DFT results

We ran r²SCAN+rVV10 on TcPb₃O₆ (space group Cmc2₁) and found that its electron effective mass for density of states calculations is 2.5 m_0, its conduction band effective density of states N_c at 300 K is 9.8e+19 cm⁻³, its energy separation to the next conduction band of the same spin is 0.00 eV, its valence-band hole effective mass is 7.2 m_0, its hole DOS mass m_dh is 6.4 m_0 and its N_v at 300 K is 4.1e+20 cm⁻³.
When MoYbSr₂O₆ (space group P2₁/c) is calculated with r²SCAN+U, the electron effective mass for density of states calculations is 12 m_0, the conduction band effective density of states N_c at 300 K is 1e+21 cm⁻³, the energy separation to the next conduction band of the same spin is 0.00 eV, the spin splitting between the conduction band edges is 1.06 eV, the valence-band hole effective mass is 4.3 m_0 and the hole DOS mass m_dh is 3.5 m_0.
When Al₂KRbBr₈ (space group R3̄) is calculated with r²SCAN+rVV10, the occupied Br 4p band center relative to the valence band maximum is -1.16 eV.
We ran r²SCAN on Zn₈AuPt₂ (space group Immm) and found that its formation energy per atom is -0.34 eV atom⁻¹.
When CsPbBF₄Br₂ (space group P4̄m2) is calculated with r²SCAN+rVV10, the computed band gap E_g is 3.40 eV.
We ran r²SCAN+rVV10 on IrUS₄ (space group P2/m) and found that its conduction-band effective mass along b is 3.9 m_0.
We ran r²SCAN on Ni₂Sr₅ (space group C2/c) and found that its principal component of the electric field gradient at the nickel site is -2.42 ×10²¹ V/m², its quadrupole asymmetry parameter for nickel is 0.44, its absolute value of eQV_zz/h at the nickel nucleus is 9.49 MHz and its frequency of the uppermost Ni NQR line is 4.89 MHz.
When Cs3Pb2NpS6 (space group C2/m) is calculated with r²SCAN+rVV10 shifted to the HSE06 gap, the refractive index along c* at a wavelength of 589 nm is 2.50, the index of refraction at 44° to the b-axis for a wavelength of 589 nm is 2.87 and the refractive index for 589 nm light polarised at an angle of 44° to the a-axis is 3.00.
We ran r²SCAN on Pd₁₆Mg₆Si₇ (space group Fm3̄m) and found that its ħω_p (intraband, unscreened) is 3.06 eV, its first (lowest) plasmon energy is 17.65 eV, its −ε′/ε″ (633 nm) is 0.64, its solar absorptance at zero transmittance is 35 %, its visible transmittance T_vis at a film thickness of 10 nm is 33 % and its average interband dielectric loss factor ε″ over the 800–2500 nm band is 51.
We ran HSE on Na8P2S (space group C2/m) and found that its computed band gap E_g is 1.11 eV.
When LiAsSe₂ (space group P1) is calculated with r²SCAN, the As 4s electron count per atom (filled states) is 1.8, the occupied As 4s band center relative to the valence band maximum is -10.47 eV, the As 4p electron count per atom (filled states) is 2.8, the Se 4p electron count per atom (filled states) is 4.6 and the occupied Se 4p band center relative to the valence band maximum is -2.44 eV.
We ran r²SCAN on Cs₂LiLaB₂O₆ (space group Pbcm) and found that its electron effective mass along c is 1.2 m_0, its a-axis electron effective mass is 1.3 m_0 and its conduction-band effective mass along b is 1.7 m_0.